Computed values

Calculations on near-interfacial V_O in model 2 of an amorphous SiO2/InGaZnO4 bilayer, both layers amorphous (1.8 Å into the amorphous SiO2 from interface 1, total charge 0, reaction: Si-Si + HF → Si-F + H-Si) with HISS (remark: one path at one site in one model; may include a change elsewhere in the stack; the reactants have a lower arrangement; not checked against measurements) yield a forward activation energy of 1.11 eV and a reaction energy of -3.14 eV.
With RPBE, we obtain for a dangling bond on an As atom bonded to one Al, one Ga and one In, near the interface of Al2O3 with As-terminated In0.5Ga0.5As(001) (1.1 Å into the In0.5Ga0.5As from interface 1, the upper As-terminated (001) face of In0.5Ga0.5As against Al2O3, total charge 0, reaction: among the atoms of As• + H2O, a step that breaks O-H and forms As-H) (remark: one path at one site in one model; a more direct path may be much lower; may include a change elsewhere in the stack; not checked against measurements) a forward activation energy of 0.32 eV.
With r2SCAN+rVV10, we obtain for a Si dangling bond back-bonded to three N atoms near the interface of Si3N4 on the polar faces of Al0.25Ga0.75N (5.1 Å into the amorphous Si3N4 from interface 2, the N face, (000-1), of Al0.25Ga0.75N against Si3N4, total charge 0, reaction: Si• + H2 → Si-H + H) (remark: one path at one site in one model; not checked against measurements) a forward activation energy of 0.40 eV, a reverse reaction barrier of 0.12 eV and a reaction energy of 0.27 eV.
With HISS, we obtain for V_O near the orthorhombic Hf0.5Zr0.5O2(100)/amorphous SiO2 interface (0.6 Å into the amorphous SiO2 from interface 1, total charge 0, reaction: among the atoms of the O vacancy + H2, a step that breaks Zr-H, Hf-H and Si-H and forms Zr-H, Hf-H and Si-H) (remark: one path at one site in one model; a more direct path may be much lower; not checked against measurements) a forward activation energy of 1.95 eV and a reverse reaction barrier of 1.95 eV.
Calculations on a Si DB backed by three Si atoms near the Si(001)/SiO2 interface, interface model 3 (0.8 Å into the Si from interface 2, total charge 0, reaction: Si• + H2 → Si-H + H) with r2SCAN+rVV10 (remark: one path at one site in one model; a doubtful saddle; no saddle lies above both ends; the same calculation in HSE06 missed its lab check) yield a forward activation energy of 1.07 eV.
With HSE06 hybrid DFT, we obtain for a Si dangling bond (backed by one Ge, one O and one Si) near the interface of SiO2 on Si0.5Ge0.5(001) strained to Si (0.7 Å into the Si0.5Ge0.5 from interface 2, total charge +1, reaction: among the atoms of Si-H + H in a bond of the channel, a step that breaks Si-H and Si-H and forms Si-Si and H-H) (remark: one path at one site in one model; a more direct path may be much lower; the H2 is bound to the site; this method missed its lab check) a forward activation energy of 1.06 eV and a reverse reaction barrier of 0.67 eV.
Calculations on near-interface Si dangling bond (back bonds: 2 Si, 1 O) in Al2O3 on Si(001) (0.6 Å into the Si from interface 2, the lower (001) face of Si against Al2O3, total charge +1, reaction: Si-H + H on an anion → bare Si + H2) with HISS (remark: one path at one site in one model; the reactants have a lower arrangement; the same calculation in HSE06 missed its lab check) yield a forward activation energy of 0.50 eV and a reaction energy of 0.22 eV.
Calculations on a Si DB (Si_3 back-bonded) near SiO2/Si0.75Ge0.25(001), with Si0.75Ge0.25 strained to Si (0.8 Å into the Si0.75Ge0.25 from interface 2, total charge 0, reaction: Si• + H2 → Si-H + H) with r2SCAN meta-GGA (remark: one path at one site in one model; the released atom ends up bonded, not free; an end point may not be fully relaxed; the same calculation in HSE06 missed its lab check) yield a forward activation energy of 1.08 eV.
Calculations on host O atom near the interface of a-Al2O3 on a-In3GaZn2O8 (1.4 Å into the amorphous Al2O3 from interface 2, total charge +1, reaction: O-H → H on another O, sought towards the channel's middle) with HISS (remark: one path at one site in one model; not checked against measurements) yield a forward activation energy of 0.75 eV, a reverse reaction barrier of 2.23 eV and a reaction energy of -1.49 eV.
Calculations on near-interface Si dangling bond (back bonds: 2 Si, 1 O) in HfO2 on Si(001) (0.4 Å into the Si from interface 1, the upper (001) face of Si against HfO2, total charge 0, reaction: Si• + H2 → Si-H + H) with r2SCAN meta-GGA (remark: one path at one site in one model; the released atom ends up bonded, not free; the same calculation in HSE06 missed its lab check) yield a forward activation energy of 0.71 eV.
Calculations on a Si dangling bond (backed by two Ge and one O) near the interface of HfO2/SiO2 on Si0.75Ge0.25(001) strained to Si (0.4 Å into the Si0.75Ge0.25 from interface 4, the lower (001) face of Si0.75Ge0.25 against SiO2, total charge 0, reaction: Si-F + H2O → Si-OH + HF) with r2SCAN+rVV10 (remark: one path at one site in one model; not checked against measurements) yield a forward activation energy of 2.51 eV, a reverse reaction barrier of 0.41 eV and a reaction energy of 2.09 eV.
Calculations on a near-interface C dangling bond with three Si back-bonds at SiO2 on both polar faces of 4H-SiC, in model 3 (0.8 Å into the 4H-SiC from interface 2, the C face, (000-1), of 4H-SiC against SiO2, total charge 0, reaction: C-H → bare C + H in a nearby bond) with HSE06 hybrid DFT (remark: one path at one site in one model; the bonds that change differ from those named; this method missed its lab check) yield a forward activation energy of 3.68 eV, a reverse reaction barrier of 0.36 eV and a reaction energy of 3.32 eV.
Calculations on a regular O atom near the interface of HfO2/SiO2 on Si(001) (1.3 Å into the amorphous SiO2 from interface 1, the upper (001) face of Si against SiO2, total charge +1, reaction: H in a bond of the channel → H on the interface's O) with HISS (remark: one path at one site in one model; the reactants have a lower arrangement; not checked against measurements) yield a forward activation energy of 1.90 eV and a reaction energy of 0.30 eV.
Calculations on a regular Hf-O bond near the interface of monoclinic HfO2(001) on amorphous SiO2 (0.3 Å into the monoclinic HfO2 from interface 1, total charge 0, reaction: Hf-O + H2 → Hf-H + H-O) with HISS (remark: one path at one site in one model; not checked against measurements) yield a forward activation energy of 1.78 eV, a reverse reaction barrier of 0.68 eV and a reaction energy of 1.10 eV.
Calculations on a regular Si-N bond near the interface of Si3N4 on the polar faces of GaN (1.1 Å into the amorphous Si3N4 from interface 2, the N face, (000-1), of GaN against Si3N4, total charge 0, reaction: Si-N + H2O → Si-OH + H-N) with r2SCAN meta-GGA (remark: one path at one site in one model; the bonds that change differ from those named; an end point may not be fully relaxed; may include a change elsewhere in the stack; more than one step, with one saddle converged; not checked against measurements) yield a forward activation energy of 1.65 eV.
Calculations on an O vacancy near the interface of an amorphous HfO2 layer on a WSe2 monolayer (2.0 Å into the amorphous HfO2 from interface 1, total charge +2, reaction: H in the O vacancy + H on a nearby anion → the vacancy + H2) with r2SCAN+rVV10 (remark: one path at one site in one model; the reactants have a lower arrangement; not checked against measurements) yield a forward activation energy of 0.92 eV and a reaction energy of 0.68 eV.
Calculations on a near-interface N dangling bond back-bonded to two Si for Si3N4 on Si(001) (0.4 Å into the Si from interface 1, total charge 0, reaction: N• + H2 → N-H + H) with HSE06 hybrid DFT (remark: one path at one site in one model; the released atom ends up bonded, not free; the reactants have a lower arrangement; not checked against measurements) yield a forward activation energy of 0.22 eV.
With r2SCAN+rVV10, we obtain for a near-interface N-Ga3 dangling bond for Al2O3 on GaN(0001) (1.1 Å into the GaN from interface 2, the N face, (000-1), of GaN against Al2O3, total charge 0, reaction: N• + H2 → N-H + H) (remark: one path at one site in one model; the start was held apart, and is no minimum; the released atom ends up bonded, not free; a doubtful saddle; no saddle lies above both ends; not checked against measurements) a forward activation energy of 0.00 eV.
With r2SCAN meta-GGA, we obtain for regular zinc-oxygen bond near the interface of amorphous HfO2 on amorphous In3GaZn2O8 (0.4 Å into the amorphous HfO2 from interface 2, total charge 0, reaction: Zn-O + H2 → Zn-H + H-O) (remark: one path at one site in one model; the bonds that change differ from those named; not checked against measurements) a forward activation energy of 0.86 eV, a reverse reaction barrier of 0.80 eV and a reaction energy of 0.06 eV.
Calculations on a regular Si-O bond near the interface of SiO2 on the polar faces of GaN (1.3 Å into the amorphous SiO2 from interface 1, the Ga face, (0001), of GaN against SiO2, total charge 0, reaction: Si-O + HF → Si-F + H-O) with HISS (remark: one path at one site in one model; not checked against measurements) yield a forward activation energy of 1.95 eV, a reverse reaction barrier of 2.38 eV and a reaction energy of -0.43 eV.
With r2SCAN meta-GGA, we obtain for near-interfacial V_O in an amorphous HfO2/Al2O3 bilayer, both layers amorphous (0.1 Å into the amorphous Al2O3 from interface 1, total charge +1, reaction: H in the O vacancy → the vacancy + H on a nearby anion) (remark: one path at one site in one model; not checked against measurements) a forward activation energy of 2.15 eV, a reverse reaction barrier of 0.05 eV and a reaction energy of 2.10 eV.
Calculations on near-interface Ge dangling bond (back bonds: 2 Ge, 1 O) in Al2O3 on Ge(001) (0.3 Å into the Ge from interface 2, the lower (001) face of Ge against Al2O3, total charge 0, reaction: Ge• + HF → Ge-F + H) with RPBE (remark: one path at one site in one model; the released atom ends up bonded, not free; the start was held apart, and is no minimum; a doubtful saddle; no saddle lies above both ends; not checked against measurements) yield a forward activation energy of 0.00 eV.
With LC-ωPBE, we obtain for Si DB with N_2O backbonding near the Si4O5N2/Si(001) interface (4.1 Å into the amorphous Si4O5N2 from interface 1, total charge 0, reaction: Si• + HF → Si-F + H) (remark: one path at one site in one model; not checked against measurements) a forward activation energy of 2.05 eV, a reverse reaction barrier of 1.74 eV and a reaction energy of 0.31 eV.
With HSE06 hybrid DFT, we obtain for near-interfacial V_O in an amorphous Al2O3/InGaZnO4 bilayer, both layers amorphous (2.5 Å into the amorphous InGaZnO4 from interface 2, total charge +1, reaction: H in the O vacancy → the vacancy + H on a nearby anion) (remark: one path at one site in one model; a doubtful saddle; an end point may not be fully relaxed; may include a change elsewhere in the stack; no saddle lies above both ends; more than one step, with one saddle converged; the path dips below its start; not checked against measurements) a forward activation energy of 0.86 eV.
With HSE06 hybrid DFT, we obtain for near-interfacial V_O in an amorphous HfO2/InGaZnO4 bilayer, both layers amorphous (0.5 Å into the amorphous InGaZnO4 from interface 2, total charge +2, reaction: H in the O vacancy + H on a nearby anion → the vacancy + H2) (remark: one path at one site in one model; the reactants have a lower arrangement; not checked against measurements) a forward activation energy of 0.62 eV and a reaction energy of 0.39 eV.
With RPBE, we obtain for an S vacancy near the interface of an amorphous Al2O3 layer on a MoS2 monolayer (1.5 Å into the monolayer MoS2 from interface 1, total charge 0, reaction: the S vacancy + H2 → 2 H on its cations) (remark: one path at one site in one model; not checked against measurements) a forward activation energy of 0.68 eV, a reverse reaction barrier of 0.88 eV and a reaction energy of -0.19 eV.
With r2SCAN meta-GGA, we obtain for an O vacancy near the amorphous-Al2O3/bixbyite-In2O3(001) interface (0.0 Å into the amorphous Al2O3 from interface 2, total charge 0, reaction: the O vacancy + H2 → 2 H on its cations) (remark: one path at one site in one model; not checked against measurements) a forward activation energy of 0.30 eV, a reverse reaction barrier of 0.68 eV and a reaction energy of -0.38 eV.
With HSE06 hybrid DFT, we obtain for a germanium dangling bond backed by three germanium atoms near the interface between nitrided GeO2 and (001) germanium (0.9 Å into the Ge from interface 2, total charge 0, reaction: Ge• + H2 → Ge-H + H) (remark: one path at one site in one model; the released atom ends up bonded, not free; not checked against measurements) a forward activation energy of 1.64 eV, a reverse reaction barrier of 0.79 eV and a reaction energy of 0.85 eV.
With r2SCAN meta-GGA, we obtain for an O vacancy near the interface of amorphous HfO2 on amorphous In2O3 (0.3 Å into the amorphous In2O3 from interface 2, total charge +1, reaction: H in the O vacancy → the vacancy + H on a nearby anion) (remark: one path at one site in one model; not checked against measurements) a forward activation energy of 1.31 eV.
Calculations on a regular O atom near the interface of amorphous Al2O3 on β-Ga2O3(-201) (5.0 Å into the amorphous Al2O3 from interface 1, total charge +1, reaction: O-H → H on another O, sought towards the channel's middle) with HSE06 hybrid DFT (remark: one path at one site in one model; not checked against measurements) yield a forward activation energy of 0.98 eV.
With RPBE, we obtain for a regular Si-N bond near the interface of Si2N2O on Si(001) (2.2 Å into the amorphous Si2N2O from interface 1, total charge 0, reaction: Si-N + HF → Si-F + H-N) (remark: one path at one site in one model; the bonds that change differ from those named; may include a change elsewhere in the stack; more than one step, with one saddle converged; not checked against measurements) a forward activation energy of 0.59 eV and a reverse reaction barrier of 2.12 eV.
With HISS, we obtain for a regular Si-Si bond near the interface of SiO2 on relaxed Si0.25Ge0.75(001) (0.7 Å into the Si0.25Ge0.75 from interface 2, total charge +1, reaction: Si-H-Si → Si-Si + H on a nearby anion) (remark: one path at one site in one model; not checked against measurements) a forward activation energy of 2.12 eV.